Calculated properties

RPBE//rev-vdW-DF2 run on CH3OH/Ru(10-15) with 1.8 preadsorbed C6H5C2H5 per nm², 1.69 nm² cell, PhEt: ethylbenzene (remark: the same calculation in rev-vdW-DF2 missed its lab check on clean surfaces; the clean surface's cell may differ in width) finished: shift in adsorption energy vs. the clean surface (positive if weaker) = 0.52 eV